Computed values

PBEsol on r2SCAN+rVV10 geometries run on anatase TiO2 supercell of 8 formula units with 4 Al and 4 Sb substituting for Ti, minimum-energy configuration among those examined, no residual stress, sp. gr. P2/c, anatase parent-cell axes (a ≤ b) (remark: not checked against measurements) finished: avg. O Born effective charge (BEC, aa component) = -1.93 e, bb component of the Born effective charge tensor averaged over O sites = -1.93 e, avg. O Born effective charge (BEC, cc component) = -1.94 e
HSE06-D3(BJ)//r2SCAN+rVV10 run on OH-terminated α-cristobalite SiO2(101), 4.9 single SiOH/nm², reaction O-MoCl4* + H2O → O-MoCl3(OH)* + HCl (co-reactant's ligand exchange; following O-H* + MoCl5 → O-MoCl4* + HCl; the grafted Mo is bonded to one O of the surface), surface supercell of 1.63 nm² (remark: r2SCAN+rVV10 missed its lab check on barriers; a lower path may exist) finished: surface reaction barrier from the adsorbed reactant, E_act = 1.01 eV, transition-state energy relative to the separated reactants = 0.04 eV, reverse activation energy from the adsorbed products = 0.31 eV, overall reaction barrier, maximum energy rise from any state to a subsequent state, including product desorption = 1.19 eV